Relaxed structures from a DFT study of BF adsorbed on Rh(100)

They can include metastable forms and reference structures, such as a clean host or a free molecule. Learned potentials proposed many of the starting structures, and made any amorphous part.

A slab (BFRh80), relaxed in rev-vdW-DF2 with the first 48 atoms held:
82
Lattice="10.7803 0 0 0 10.7803 0 0 0 25" pbc="T T F"
Rh 0 0 6
Rh 2.695 0 6
Rh 5.39 0 6
Rh 8.085 0 6
Rh 0 2.695 6
Rh 2.695 2.695 6
Rh 5.39 2.695 6
Rh 8.085 2.695 6
Rh 0 5.39 6
Rh 2.695 5.39 6
Rh 5.39 5.39 6
Rh 8.085 5.39 6
Rh 0 8.085 6
Rh 2.695 8.085 6
Rh 5.39 8.085 6
Rh 8.085 8.085 6
Rh 1.347 1.347 7.906
Rh 4.043 1.347 7.906
Rh 6.738 1.347 7.906
Rh 9.433 1.347 7.906
Rh 1.347 4.043 7.906
Rh 4.043 4.043 7.906
Rh 6.738 4.043 7.906
Rh 9.433 4.043 7.906
Rh 1.347 6.738 7.906
Rh 4.043 6.738 7.906
Rh 6.738 6.738 7.906
Rh 9.433 6.738 7.906
Rh 1.347 9.433 7.906
Rh 4.043 9.433 7.906
Rh 6.738 9.433 7.906
Rh 9.433 9.433 7.906
Rh 0 0 9.811
Rh 2.695 0 9.811
Rh 5.39 0 9.811
Rh 8.085 0 9.811
Rh 0 2.695 9.811
Rh 2.695 2.695 9.811
Rh 5.39 2.695 9.811
Rh 8.085 2.695 9.811
Rh 0 5.39 9.811
Rh 2.695 5.39 9.811
Rh 5.39 5.39 9.811
Rh 8.085 5.39 9.811
Rh 0 8.085 9.811
Rh 2.695 8.085 9.811
Rh 5.39 8.085 9.811
Rh 8.085 8.085 9.811
Rh 1.344 1.348 11.737
Rh 4.043 1.348 11.73
Rh 6.741 1.348 11.737
Rh 9.433 1.348 11.743
Rh 1.354 4.036 11.722
Rh 4.043 4.046 11.737
Rh 6.731 4.036 11.722
Rh 9.433 4.042 11.735
Rh 1.348 6.738 11.735
Rh 4.043 6.738 11.743
Rh 6.737 6.738 11.735
Rh 9.433 6.738 11.716
Rh 1.354 9.439 11.722
Rh 4.043 9.429 11.737
Rh 6.731 9.439 11.722
Rh 9.433 9.433 11.735
Rh 0.004 2.702 13.555
Rh 2.693 2.697 13.554
Rh 5.392 2.697 13.554
Rh 8.082 2.702 13.555
Rh 2.688 5.386 13.555
Rh 5.397 5.386 13.555
Rh 8.098 5.403 13.594
Rh 10.767 5.403 13.594
Rh 2.688 8.089 13.555
Rh 5.397 8.089 13.555
Rh 8.098 8.073 13.594
Rh 10.767 8.073 13.594
Rh 0.004 10.773 13.555
Rh 2.693 10.778 13.554
Rh 5.392 10.778 13.554
Rh 8.082 10.773 13.555
B 9.433 6.738 14.748
F 9.431 6.738 16.083

A slab (BFRh80), relaxed in rev-vdW-DF2 with the first 48 atoms held:
82
Lattice="10.7803 0 0 0 10.7803 0 0 0 25" pbc="T T F"
Rh 0 0 6
Rh 2.695 0 6
Rh 5.39 0 6
Rh 8.085 0 6
Rh 0 2.695 6
Rh 2.695 2.695 6
Rh 5.39 2.695 6
Rh 8.085 2.695 6
Rh 0 5.39 6
Rh 2.695 5.39 6
Rh 5.39 5.39 6
Rh 8.085 5.39 6
Rh 0 8.085 6
Rh 2.695 8.085 6
Rh 5.39 8.085 6
Rh 8.085 8.085 6
Rh 1.347 1.347 7.906
Rh 4.043 1.347 7.906
Rh 6.738 1.347 7.906
Rh 9.433 1.347 7.906
Rh 1.347 4.043 7.906
Rh 4.043 4.043 7.906
Rh 6.738 4.043 7.906
Rh 9.433 4.043 7.906
Rh 1.347 6.738 7.906
Rh 4.043 6.738 7.906
Rh 6.738 6.738 7.906
Rh 9.433 6.738 7.906
Rh 1.347 9.433 7.906
Rh 4.043 9.433 7.906
Rh 6.738 9.433 7.906
Rh 9.433 9.433 7.906
Rh 0 0 9.811
Rh 2.695 0 9.811
Rh 5.39 0 9.811
Rh 8.085 0 9.811
Rh 0 2.695 9.811
Rh 2.695 2.695 9.811
Rh 5.39 2.695 9.811
Rh 8.085 2.695 9.811
Rh 0 5.39 9.811
Rh 2.695 5.39 9.811
Rh 5.39 5.39 9.811
Rh 8.085 5.39 9.811
Rh 0 8.085 9.811
Rh 2.695 8.085 9.811
Rh 5.39 8.085 9.811
Rh 8.085 8.085 9.811
Rh 1.347 1.348 11.743
Rh 4.042 1.348 11.735
Rh 6.738 1.348 11.716
Rh 9.433 1.348 11.735
Rh 1.347 4.039 11.737
Rh 4.036 4.05 11.722
Rh 6.738 4.043 11.735
Rh 9.439 4.05 11.722
Rh 1.347 6.738 11.73
Rh 4.046 6.738 11.737
Rh 6.738 6.738 11.743
Rh 9.43 6.738 11.737
Rh 1.347 9.436 11.737
Rh 4.036 9.427 11.723
Rh 6.738 9.433 11.736
Rh 9.439 9.427 11.723
Rh 5.404 0.014 13.594
Rh 8.072 0.014 13.594
Rh 2.702 2.699 13.555
Rh 5.403 2.683 13.594
Rh 8.072 2.683 13.594
Rh 10.773 2.699 13.555
Rh 2.697 5.388 13.554
Rh 5.386 5.384 13.555
Rh 8.089 5.384 13.555
Rh 10.778 5.388 13.554
Rh 2.697 8.088 13.554
Rh 5.387 8.093 13.555
Rh 8.089 8.093 13.555
Rh 10.778 8.088 13.555
Rh 2.702 10.777 13.555
Rh 10.773 10.777 13.555
B 6.738 1.351 14.75
F 6.738 1.353 16.086

A slab (BFRh80), relaxed in rev-vdW-DF2 with the first 48 atoms held:
82
Lattice="10.7803 0 0 0 10.7803 0 0 0 25" pbc="T T F"
Rh 0 0 6
Rh 2.695 0 6
Rh 5.39 0 6
Rh 8.085 0 6
Rh 0 2.695 6
Rh 2.695 2.695 6
Rh 5.39 2.695 6
Rh 8.085 2.695 6
Rh 0 5.39 6
Rh 2.695 5.39 6
Rh 5.39 5.39 6
Rh 8.085 5.39 6
Rh 0 8.085 6
Rh 2.695 8.085 6
Rh 5.39 8.085 6
Rh 8.085 8.085 6
Rh 1.347 1.347 7.906
Rh 4.043 1.347 7.906
Rh 6.738 1.347 7.906
Rh 9.433 1.347 7.906
Rh 1.347 4.043 7.906
Rh 4.043 4.043 7.906
Rh 6.738 4.043 7.906
Rh 9.433 4.043 7.906
Rh 1.347 6.738 7.906
Rh 4.043 6.738 7.906
Rh 6.738 6.738 7.906
Rh 9.433 6.738 7.906
Rh 1.347 9.433 7.906
Rh 4.043 9.433 7.906
Rh 6.738 9.433 7.906
Rh 9.433 9.433 7.906
Rh 0 0 9.811
Rh 2.695 0 9.811
Rh 5.39 0 9.811
Rh 8.085 0 9.811
Rh 0 2.695 9.811
Rh 2.695 2.695 9.811
Rh 5.39 2.695 9.811
Rh 8.085 2.695 9.811
Rh 0 5.39 9.811
Rh 2.695 5.39 9.811
Rh 5.39 5.39 9.811
Rh 8.085 5.39 9.811
Rh 0 8.085 9.811
Rh 2.695 8.085 9.811
Rh 5.39 8.085 9.811
Rh 8.085 8.085 9.811
Rh 4.036 1.341 11.722
Rh 6.738 1.347 11.735
Rh 9.44 1.341 11.722
Rh 1.347 1.351 11.737
Rh 1.347 4.043 11.743
Rh 4.042 4.043 11.735
Rh 6.738 4.043 11.716
Rh 9.433 4.043 11.735
Rh 1.347 6.734 11.737
Rh 4.036 6.744 11.722
Rh 6.738 6.738 11.735
Rh 9.439 6.744 11.722
Rh 1.347 9.433 11.73
Rh 4.046 9.433 11.737
Rh 6.738 9.433 11.743
Rh 9.429 9.433 11.737
Rh 2.697 0.002 13.554
Rh 5.387 0.007 13.555
Rh 8.089 0.007 13.555
Rh 10.778 0.002 13.554
Rh 2.702 2.692 13.555
Rh 5.402 2.707 13.593
Rh 8.073 2.707 13.594
Rh 10.773 2.692 13.555
Rh 2.702 5.394 13.555
Rh 5.403 5.377 13.595
Rh 8.072 5.377 13.595
Rh 10.773 5.394 13.555
Rh 2.697 8.083 13.555
Rh 5.386 8.078 13.555
Rh 8.089 8.078 13.555
Rh 10.778 8.083 13.555
B 6.738 4.041 14.749
F 6.738 4.038 16.085
